crystal & space group & case & method & remark & result \\
\hline
amorphous In-Ga-Zn oxide (In:Ga:Zn = 1:4:1) & - & Zn atom (bonded to 4 O; 2.73 Å from the defect) at interstitial H (charge -1; as a hydroxyl; nearest metals Ga at 2.4 Å, Ga at 2.6 Å, Zn at 2.7 Å, Ga at 2.8 Å and In at 3.0 Å) & r²SCAN & such values missed their lab check; a learned potential made the glass; it may ionize in a larger cell; metals trap two of the electrons, and in HSE06 such forms are almost never as stable as charge +1 & ⁶⁷Zn quadrupolar coupling constant C_Q 16.6 MHz; electric field gradient asymmetry parameter 0.34 \\
wurtzite aluminium nitride & #186 & complex formed by substitutional Ga on the Al site and an Al vacancy, q = -3 & r²SCAN & - & Bader charge of one Al atom 3.8 Å from the defect center 2.41 e; Bader charge of one Al atom 4.0 Å from the defect center 2.41 e; q$_{Bader}$(Al) averaged over 2 atoms 4.4 Å from the defect center 2.42 e \\
rhombohedral lanthanum aluminum oxide & #167 & interstitial Mo atom & r²SCAN & this charge state isn't settled & Q$_{Bader}$(Mo), q = +2 1.38 e; Q$_{Bader}$(Mo), q = +1 1.08 e \\
H atom in an interstitial position near the boundary between orthorhombic Hf$_{0.5}$Zr$_{0.5}$O$_{2}$(100) and amorphous Al$_{2}$O$_{3}$ & - & host a-Al$_{2}$O$_{3}$, depth from interface 2: 5.4 Å, bonded neighbors: 1 O at q = +1, 2 Al at q = -1 & TASK & one site in one model; one charge is only metastable; the same calculation in HSE06 missed its lab check & E$_{t}$ − E$_{V}$ (+1/0, o-Hf$_{0.5}$Zr$_{0.5}$O$_{2}$) 5.28 eV \\
indium gallium zinc oxide & #10 & substitutional W on the Ga site, Ga and Zn ordered in rows, charge +2, spin 1/2, about Cs symmetry, nucleus: W with 5 O at 1.84 to 2.11 Å, part of the defect and with the most spin & r2SCAN on HSE06 geometries & sensitive to the k-mesh & N↑ − N↓ in the atom's Voronoi cell 0.693 electrons \\
hexagonal lanthanum(III) oxide & #164 & complex formed by substitutional Hf on the La site and substitutional Zr on the La site, most favourable atomic arrangement for each defect charge & r²SCAN & not checked against measurements & relaxation volume in charge state +2 with the Fermi level at the valence band maximum -9.0 Å^3; Ω$_{rel}$ for q = +2 with E$_{F}$ at the conduction-band minimum -8.4 Å^3; linear strain dependence of the formation energy under in-plane biaxial tension on (001), defect charge +2, Fermi level pinned at the valence band edge 322 meV/%; strain derivative of the defect formation energy for uniaxial stress along [100] (tensile strain positive), charge state +2, E$_{F}$ at the VBM, minimum over defect orientations 9 meV/%; formation energy change per unit tensile strain under [100] uniaxial stress, highest value over orientations, q = +2, E$_{F}$ at the valence band maximum 88 meV/% \\
α-quartz silicon dioxide & #154 & complex formed by substitutional Ge on the Si site and an interstitial Cu atom, charge 0, spin 1/2, about C1 symmetry, nucleus: Ge with 4 O at 1.76 to 2.09 Å and 1 Cu at 2.33 Å, part of the defect, 2.33 Å from the atom with the most spin & PBEsol on HSE06 geometries & this charge is never the stable one; the isotropic part lacks core polarization & isotropic ⁷³Ge hyperfine constant -386 MHz; ⁷³Ge axial hyperfine parameter b (defined by A∥ = a + 2b) -7.97 MHz \\
loss of one H atom from adsorbed NH$_{3}$ to the Rh(111) surface, leaving NH$_{2}$* and H*, at a fluorine precoverage of 11.9 atoms per nm² & - & simulation cell of 1.01 nm² in the surface plane & RPBE//rev-vdW-DF2 & the layer rearranges into a higher form than its reference, and a lower one may exist & reverse activation energy relative to the separately adsorbed products 0.39 eV \\
W replacing Al at the coincidence interface of Al$_{3}$Sc(111) with O-terminated α-quartz SiO$_{2}$(0001) & - & 0.87 nm² of interface per solute atom, surface cell ratio 3:4, relative rotation 30°, residual SiO$_{2}$ strain 1.7% / 1.7% & PBEsol & the same calculation in r2SCAN missed its lab check; an idealized interface, with no sites tried inside the SiO2; the partner has distorted; a lower structure may exist; the conductor would break within itself first; the fracture surfaces are metastable; the bare oxygen-rich face may have a lower form & change in Griffith work of interfacial separation per solute atom (Rice-Wang, negative if embrittling), solute on the Al$_{3}$Sc fracture surface 0.23 eV \\
hafnon (hafnium orthosilicate) & - & substitutional Sc on the Hf site, charge -1, atom: Hf with 8 O at 2.07 to 2.29 Å, 3.6 Å from the defect & r2SCAN ΔSCF & such values missed their lab check, which had only other elements; the frozen core may make Hf's shifts 10 to 20% too large & Hf 4f core-level shift (CLS) referenced to the ideal bulk crystal -0.36 eV; initial-state Hf 4f binding-energy shift with respect to the pristine crystal -0.37 eV; final-state term of the Hf 4f CLS (referenced to the defect-free bulk) 0.01 eV \\
surface reaction SiH$_{2}$Cl$_{2}$* → SiH$_{2}$Cl* + Cl* over Si-terminated Mo$_{3}$Si(110) with a preadsorbed Cl density of 8.9 per nm² & - & simulation cell of 1.35 nm² in the surface plane & RPBE//rev-vdW-DF2 & the layer rearranges into a higher form than its reference, and a lower one may exist; DFT didn't follow the whole path; it binds differently on the clean surface & transition-state destabilization relative to the clean surface, both energies referenced to the gas (positive = less stable) 4.84 eV \\
Ni(CH$_{2}$CHCH$_{2}$)$_{2}$(ads) → Ni(CH$_{2}$CHCH$_{2}$)(CH$_{2}$CCH$_{2}$)(ads) + H(ads) on Ni-terminated δ-Ni$_{2}$Si(100) (axes b < a < c), Si-precovered at 13.4 nm⁻² & - & simulation cell of 1.05 nm² in the surface plane & optB88-vdW//rev-vdW-DF2 & the same calculation in rev-vdW-DF2 missed its lab check on clean surfaces' barriers; the barrier may be far too high, as the path may not begin at the reactant's lowest pose; the surface itself rearranges; DFT didn't follow the whole path & transition-state energy relative to the gas-phase reactant -1.36 eV \\
tetragonal (P42/nmc) Hf0.5Zr0.5O2 with Mg on 3.12% of the cation sites, compensating vacancies on 1.56% of the O sites and uncompensated vacancies on 1.56% of the O sites & - & stress-free, one quasi-random Zr16Hf15MgO62 cell & r2SCAN+rVV10 & - & unit-cell volume per cation site 33.14 Å^3 \\
α-Al2O3 & R-3c & C on Al's site next to Mg on Al's site, charge +3, spin 3/2, about C1 symmetry, nucleus: O with 3 Al at 1.88 to 2.02 Å, with the most spin & HSE06 & the ground state is unsure & smallest-magnitude principal value of the ¹⁷O hyperfine tensor 19.9 MHz; principal component of A(¹⁷O) with the second-largest magnitude 21.9 MHz; oxygen-17 hyperfine interaction tensor eigenvalue farthest from zero -97.8 MHz; core contribution to the ¹⁷O Fermi contact term 34.2 MHz \\
an extra F atom in amorphous Ta75Si25 & - & in one cell, at the highest saddle of the easiest endless path, with nearby atoms Ta 2.14, Ta 2.17, Ta 2.29, Ta 2.31 Å away, without zero-point energy & r²SCAN & not checked against measurements; for H in metallic glasses such barriers are mostly above the measured ones; a learned potential made the glass & overall activation barrier per atom for permeation from F$_{2}$ in the gas phase -1.07 eV \\
reaction HCl* → Cl* + H* on Al/Cu-terminated θ-CuAl2(101) & - & - & r2SCAN+rVV10//rev-vdW-DF2 & not checked against measurements & reaction energy with each species adsorbed separately -1.88 eV \\
W_Ga near the a-HfO$_{2}$/a-InGa$_{3}$Zn$_{2}$O$_{8}$ interface & - & 0.9 Å into the amorphous InGa3Zn2O8 from interface 2, at a site bonded to 4 O, Fermi level at the VBM of amorphous InGa3Zn2O8, against bcc W and α-Ga & HISS & one site in one model; includes a wider rearrangement of the stack; not converged with the cell's size; a hybrid's energy for a metal is a doubtful reference; not checked against measurements & formation energy of the +3 charge state -8.81 eV \\
amorphous TiSi2O6 & - & one HCl molecule, at one cell's lowest site, centred 2.46 Å from the nearest atom of the undisturbed glass, closest contact H to O 1.63 Å, at rest & r2SCAN+rVV10 & a learned potential made the glass; for the intact gas, which may also react with the glass & highest harmonic frequency from the guest-only partial Hessian 2270 1/cm; 2nd highest guest harmonic frequency in the frozen-host approximation 730 1/cm; rigid-host harmonic frequency ω of guest mode 3 (in descending order of frequency) 620 1/cm; 4th largest harmonic wavenumber of the guest species with the host immobilized 210 1/cm; 5th largest harmonic wavenumber of the guest species with the host immobilized 160 1/cm; 6th largest harmonic wavenumber of the guest species with the host immobilized 90 1/cm \\
(V_O + 2H) defect near the interface of SiO$_{2}$ on the polar surfaces of GaN & - & 0.7 Å from the Ga-face GaN (0001) interface (interface 1) into the amorphous SiO$_{2}$ & HSE06 & one site in one model & net spin magnetic moment in charge state +2 0.00 μB \\
rutile stannic oxide & - & interstitial Fe atom, charge state +2, 4 unpaired electrons, free-carrier scattering neglected, directionally averaged & r2SCAN + T-matrix and Boltzmann transport & this method missed its lab check on dopants that give free carriers; the defect's scattering is probably a little low; leaves out scattering by the defect's spin or reorientation & defect concentration giving Δκ$_{L}$/κ$_{L}$,0 = −10% at 300 K 1.6e+19 cm⁻³; defect concentration giving Δκ$_{L}$/κ$_{L}$,0 = −50% at 300 K 2.4e+20 cm⁻³ \\
oxygen interstitial close to the amorphous Al$_{2}$O$_{3}$/amorphous In$_{3}$GaZn$_{2}$O$_{8}$ interface & - & 2.9 Å into amorphous Al$_{2}$O$_{3}$ from interface 2, bonded to 2 Al + 1 In at charge +2 and to 2 Al + 1 Zn at charge -2 & HSE06 & one site in one model; includes a wider rearrangement of the stack; the defect moves or rebonds away from this site; not converged with the cell's size; its depth differs with its charge; this method missed its lab check; includes rebonding & ΔQ (0/-2) 23.9 amu^½ Å \\
HF-mediated Si–O bond scission in aqueous Si(OH)$_{3}$-OSn(OH)$_{3}$ (a molecular model of tin silicate) & - & with 3 extra explicit water molecules and 1 M etchant, via an associative route & PBE0-D3(BJ)/SMD//B3LYP-D4 & this method missed its lab check; the change with temperature is unreliable; the metal has fewer neighbors than in many solids, so may react far more easily than its film; the metal may hold too few waters; forms with a further bridge, which can be much lower, were left out & base-10 logarithm of the per-bond Eyring rate in s⁻¹ at 80 °C and an etchant concentration of 1 mol L⁻¹ 5.7 \\
indium zinc oxide (amorphous, 5 In per 1 Zn) & - & Zn atom (bonded to 4 O; 3.84 Å from the defect) at an O vacancy holding one H (charge -1; as H on metal; the missing O was bonded to 4 In; nearest metals In at 1.9 Å, In at 2.0 Å, In at 2.3 Å, In at 2.9 Å and Zn at 3.7 Å) & r²SCAN & such values missed their lab check; a learned potential made the glass; it may ionize in a larger cell; metals trap two of the electrons, and in HSE06 such forms are almost never as stable as charge +1 & ⁶⁷Zn quadrupolar coupling constant C_Q 23.7 MHz; electric field gradient asymmetry parameter 0.61 \\
pristine m-HfO$_{2}$($\bar{1}$11) surface & - & band of the Hf-F stretch of F bonded to Hf and Mo (mixed with the Mo-F stretch of F bonded to Hf and Mo; the 2nd highest in wavenumber of 3 such; one mode per cell) at the reacting site after the step MoF6 → MoF5* + F*, lateral cell size 1.3 nm² & rev-vdW-DF2 & not checked against measurements; other bonds also changed, which the equation doesn't show; the product may have lower forms & IR intensity per cell with the field normal to the surface 6.5 km/mol \\
rutile titania & - & substitutional Tc on the Ti site, net magnetization 2 μB (q = +1), 3 μB (q = 0) & HISS & the carrier changes its orbital on the way; depends on the cell's size; the host also self-traps holes; such barriers missed their lab check, and real ones can be far lower & activation barrier for capture of a hole at charge 0, Marcus model 0.08 eV \\
the aqueous reaction SiHF3 + S(O)2(OH)(OOH) → H2SO4 + SiF3(OH) & - & undissociated molecules at 1 mol/L in pure water, no explicit solvent & PBE0-D3(BJ)/SMD//B3LYP-D4 & checked against only a few measurements & reaction free energy at 25 °C -459.5 kJ mol⁻¹ \\
the gas-phase protolysis YCp3 + N2H4 → Y(NH2NH)Cp2 + CpH & - & - & PW6B95-D3(BJ)//ωB97X-D3(BJ) & the same calculation in ωB97M-V missed its lab check on transition metals' reaction enthalpies & 298 K reaction enthalpy 56.1 kJ mol⁻¹ \\
surface-fluorinated monoclinic ZrO$_{2}$($\bar{1}$11) (F coverage: 18.0 atoms/nm²) & - & reaction Zr* + 4 F* + 3 Htfac(g) → Zr vacancy + ZrF(tfac)3(g) + 3 HF(g) (tfac = trifluoroacetylacetonate) at a top Zr atom (originally bonded to 6 F; already out on the surface, 6.4 Å from its lattice site), after surface restructuring, in a cell of 1.33 nm² & RPBE//r2SCAN+rVV10 & r2SCAN+rVV10 missed its lab check on which materials etch; the surface has many rebuilt forms, and lower ones may exist; the surface is metastable, as it has a lower form & net reaction energy per atom removed 1.93 eV \\
F adatom on Al(110) & - & - & PBEsol & the same calculation in r2SCAN+rVV10 missed its lab check on barriers & lowest hopping diffusion barrier 0.182 eV; second-lowest directional hopping barrier for surface diffusion 0.448 eV \\
amorphous In-Zn oxide (In:Zn = 1:2) & - & O atom (bonded to 1 In and 3 Zn at 1.97 to 2.10 Å), defect-free, quenched sample 5 & r²SCAN & such values missed their lab check; a learned potential made the glass & ¹⁷O quadrupolar coupling constant C_Q -1.61 MHz; electric field gradient asymmetry parameter 0.42 \\
aqueous cleavage of the Si-O bond of Si(C(CH3)3)(CH3)2-OSiH3 (a cluster model of a silylated oxide or low-k film) by HF2⁻ & - & explicit solvation by 3 extra waters, 1 molar etchant, direct channel, not via an adduct & LC-ωPBE-D3(BJ)/SMD//B3LYP-D4 & this method missed its lab check; the change with temperature is unreliable & base-10 logarithm of the per-bond Eyring rate in s⁻¹ at 80 °C and an etchant concentration of 1 mol L⁻¹ -4.4 \\
hafnium mononitride & #225 & substitutional Cu on the Hf site at the coherent (111) twin boundary with the mirror plane on the cation layer & RPBE on r2SCAN geometries & not checked against measurements; the reference site may not be converged; a lower structure may be missing & E$_{seg}$ at the site nearest the fault plane, negative for binding 0.717 eV; segregation energy at the lowest-energy site near the fault (negative = bound) 0.089 eV \\